Simulation summary

GGA-PBEsol run on Hf₂S (space group P6₃/mmc, #194), (10-10)-plane biaxial strain: +1.2% finished: volume = 19.1 Å³ per atom